First-principles data

[r2SCAN+rVV10] clean Si(001)-(2×1) with one Ge atom in the nearest equivalent top-layer site not bonded to the reaction site, reaction SiH3CH3(g) → SiH2CH3* + H* (dissociative adsorption) at the two atoms of one dimer (bare Si and bare Si), 2.36 nm² surface cell (remark: not checked against measurements): adsorption energy of the reactant before it reacts (negative values mean binding) = -0.66 eV, reaction energy from separated reactants to product = -2.32 eV